DFT results

When chalcopyrite As2SiZn is calculated with r2SCAN meta-GGA, the e-ph coupling parameter for 0.05 doped holes per atom using the r²SCAN functional is 0.285, the logarithmic average frequency of the Eliashberg function α²F(ω) from r2SCAN with 0.05 doped holes per atom is 17.9 meV, the anisotropic Tc at a doping of 0.05 holes per atom (r2SCAN) is 0.0 K and the SC transition temperature (r2SCAN, hole-doped, 0.05 h⁺/atom) is 0.0 K.
We ran r2SCAN meta-GGA on AsBePSn (space group Cc) and found that its e-ph coupling parameter for 0.05 doped holes per atom using the r²SCAN functional is 0.279, its logarithmic average frequency of the Eliashberg function α²F(ω) from r2SCAN with 0.05 doped holes per atom is 28.2 meV, its anisotropic Tc at a doping of 0.05 holes per atom (r2SCAN) is 0.0 K and its SC transition temperature (r2SCAN, hole-doped, 0.05 h⁺/atom) is 0.0 K.
When Ba2Cu2ZrS5 (space group C2/m) is calculated with r2SCAN meta-GGA, the e-ph coupling parameter for 0.05 doped holes per atom using the r²SCAN functional is 0.232, the logarithmic average frequency of the Eliashberg function α²F(ω) from r2SCAN with 0.05 doped holes per atom is 13.2 meV, the anisotropic Tc at a doping of 0.05 holes per atom (r2SCAN) is 0.0 K and the SC transition temperature (r2SCAN, hole-doped, 0.05 h⁺/atom) is 0.0 K.
When Li2Se3Sn (space group Cc) is calculated with r2SCAN meta-GGA, the e-ph coupling parameter for 0.05 doped holes per atom using the r²SCAN functional is 0.556, the logarithmic average frequency of the Eliashberg function α²F(ω) from r2SCAN with 0.05 doped holes per atom is 5.6 meV, the anisotropic Tc at a doping of 0.05 holes per atom (r2SCAN) is 0.9 K and the SC transition temperature (r2SCAN, hole-doped, 0.05 h⁺/atom) is 0.8 K.
When In3GaP4 (space group P-43m) is calculated with r2SCAN meta-GGA, the e-ph coupling parameter for 0.05 doped holes per atom using the r²SCAN functional is 0.184, the logarithmic average frequency of the Eliashberg function α²F(ω) from r2SCAN with 0.05 doped holes per atom is 16.7 meV, the anisotropic Tc at a doping of 0.05 holes per atom (r2SCAN) is 0.0 K and the SC transition temperature (r2SCAN, hole-doped, 0.05 h⁺/atom) is 0.0 K.
We ran r2SCAN meta-GGA on Cd4TeSe2S (space group I-42m) and found that its e-ph coupling parameter for 0.05 doped holes per atom using the r²SCAN functional is 0.186, its logarithmic average frequency of the Eliashberg function α²F(ω) from r2SCAN with 0.05 doped holes per atom is 6.8 meV, its anisotropic Tc at a doping of 0.05 holes per atom (r2SCAN) is 0.0 K and its SC transition temperature (r2SCAN, hole-doped, 0.05 h⁺/atom) is 0.0 K.